DFT results

When the reaction CCO* → CO* + C* on Mo(321) precovered with 18.9 O per nm² (1.11 nm² cell) is calculated with rev-vdW-DF2 (remark: the layer has a lower arrangement that the search missed; the surface itself rearranges; counts from the reactant's rearranged layer; may include a further rebuilding of the surface), the C–C separation in the transition state of the bond undergoing scission is 2.60 Å, the ν_imag of the transition state (magnitude, slab frozen) is 79 cm-1, the total net Bader charge of the adsorbed species in the TS geometry is -0.95 e and the ZPE correction to Ea,fwd is -0.09 eV.